crystal  space group  method  result
Sr$_4$In$_3$Ga  Pmm2, orthorhombic  r²SCAN  average Bader charge of Sr 1.31 e; average Bader charge of In -1.30 e; average Bader charge of Ga -1.33 e
CsRb$_2$BiCl$_6$  P2$_1$/c, monoclinic  r2SCAN+rVV10  average Bader charge of Cs 0.87 e; average Bader charge of Rb 0.87 e; average Bader charge of Bi 1.77 e; average Bader charge of Cl -0.73 e
Sr$_4$Pd$_3$In  Pmm2, orthorhombic  r²SCAN  average Bader charge of Sr 1.30 e; average Bader charge of Pd -1.42 e; average Bader charge of In -0.93 e
SrNiAuP  P4/nmm, tetragonal  r²SCAN  average Bader charge of Sr 1.40 e; average Bader charge of Ni 0.08 e; average Bader charge of Au -0.52 e; average Bader charge of P -0.96 e
Mg$_6$Pd$_5$Cu  Immm, orthorhombic  r²SCAN  average Bader charge of Mg 1.58 e; average Bader charge of Pd -1.68 e; average Bader charge of Cu -1.09 e
Tl2LaNpSe4  P2/m  r2SCAN+rVV10  average Bader charge of Tl 0.56 e; average Bader charge of La 1.82 e; average Bader charge of Np 1.78 e; average Bader charge of Se -1.18 e
CoNiRh$_4$Ga$_2$  P4/mmm, tetragonal  r²SCAN  average Bader charge of Co 0.45 e; average Bader charge of Ni 0.31 e; average Bader charge of Rh -0.50 e; average Bader charge of Ga 0.63 e
LaPd4Bi4  I4/m  r2SCAN+rVV10  average Bader charge of La 1.59 e; average Bader charge of Pd -0.65 e; average Bader charge of Bi 0.25 e
Hg3UTe2Cl6  P21/c  r2SCAN+rVV10  average Bader charge of Hg 0.38 e; average Bader charge of U 2.40 e; average Bader charge of Te 0.21 e; average Bader charge of Cl -0.66 e
Sc$_3$SbO$_7$  C222$_1$, orthorhombic  r²SCAN  average Bader charge of Sc 2.14 e; average Bader charge of Sb 3.13 e; average Bader charge of O -1.36 e
Ba$_3$SrIn  C2/m, monoclinic  r²SCAN  average Bader charge of Ba 0.73 e; average Bader charge of Sr -0.30 e; average Bader charge of In -1.88 e
TiV$_5$Mn$_6$  Cmmm, orthorhombic  r²SCAN  average Bader charge of Ti 1.11 e; average Bader charge of V 0.60 e; average Bader charge of Mn -0.68 e
CaInMo2O8  I-4  r2SCAN+U  average Bader charge of Ca 1.64 e; average Bader charge of In 2.04 e; average Bader charge of Mo 2.69 e; average Bader charge of O -1.13 e
Y$_4$Pd$_6$Pt$_7$  Im$\bar{3}$m, cubic  r²SCAN  average Bader charge of Y 1.84 e; average Bader charge of Pd -0.41 e; average Bader charge of Pt -0.70 e
α-alane  -  r²SCAN  average Bader charge of Al 2.38 e; average Bader charge of H -0.79 e
Hf$_3$CrCo$_8$  R3m, rhombohedral  r²SCAN  average Bader charge of Hf 1.46 e; average Bader charge of Cr 0.49 e; average Bader charge of Co -0.61 e
Cs$_2$PdPt$_3$O$_6$  R$\bar{3}$m, rhombohedral  r²SCAN  average Bader charge of Cs 0.85 e; average Bader charge of Pd 1.34 e; average Bader charge of Pt 0.83 e; average Bader charge of O -0.92 e
Sr$_2$PdSnO$_6$  P2$_1$/c, monoclinic  r²SCAN  average Bader charge of Sr 1.63 e; average Bader charge of Pd 1.52 e; average Bader charge of Sn 2.55 e; average Bader charge of O -1.22 e
FeRh2Pt  P4/mmm  r²SCAN  average Bader charge of Fe 0.88 e; average Bader charge of Rh -0.14 e; average Bader charge of Pt -0.60 e
C$_4$H$_4$ClN$_3$  Cmce, orthorhombic  r2SCAN+rVV10  average Bader charge of C 0.74 e; average Bader charge of H 0.29 e; average Bader charge of N -1.30 e; average Bader charge of Cl -0.25 e
Ba$_2$ThHfO$_6$  I4/m, tetragonal  r²SCAN  average Bader charge of Ba 1.57 e; average Bader charge of Th 2.67 e; average Bader charge of Hf 2.69 e; average Bader charge of O -1.42 e
Rb4CdNp3O12  Im-3m  r2SCAN+U  average Bader charge of Rb 0.85 e; average Bader charge of Cd 1.39 e; average Bader charge of Np 2.82 e; average Bader charge of O -1.11 e
Y$_3$Co$_3$Al  Cmcm, orthorhombic  r²SCAN  average Bader charge of Y 1.47 e; average Bader charge of Co -1.64 e; average Bader charge of Al 0.51 e
Fe$_5$Ge$_3$  C2/c, monoclinic  r²SCAN  average Bader charge of Fe 0.19 e; average Bader charge of Ge -0.31 e
Rb$_3$KTl$_4$Cl$_8$  R$\bar{3}$m, rhombohedral  r2SCAN+rVV10  average Bader charge of Rb 0.85 e; average Bader charge of K 0.86 e; average Bader charge of Tl 0.73 e; average Bader charge of Cl -0.79 e
NiPt$_3$Ge$_2$  Ibam, orthorhombic  r²SCAN  average Bader charge of Ni 0.07 e; average Bader charge of Pt -0.44 e; average Bader charge of Ge 0.62 e
MnFeF4  P21/c  r2SCAN+U  average Bader charge of Mn 1.66 e; average Bader charge of Fe 1.61 e; average Bader charge of F -0.82 e
NaCrGe$_2$Cl$_8$  P$\bar{1}$, triclinic  r2SCAN+U+rVV10  average Bader charge of Na 0.89 e; average Bader charge of Cr 1.66 e; average Bader charge of Ge 1.19 e; average Bader charge of Cl -0.62 e
Ti$_5$Nb$_5$P$_6$  Amm2, orthorhombic  r²SCAN  average Bader charge of Ti 1.19 e; average Bader charge of Nb 0.88 e; average Bader charge of P -1.72 e
Fe2Ni3  Fdd2  r²SCAN  average Bader charge of Fe 0.41 e; average Bader charge of Ni -0.27 e
Sc$_3$Ni$_3$Si  C2/m, monoclinic  r²SCAN  average Bader charge of Sc 1.52 e; average Bader charge of Ni -1.32 e; average Bader charge of Si -0.60 e
Y$_8$FeGa$_2$  C2/m, monoclinic  r²SCAN  average Bader charge of Y 1.00 e; average Bader charge of Fe -2.84 e; average Bader charge of Ga -2.51 e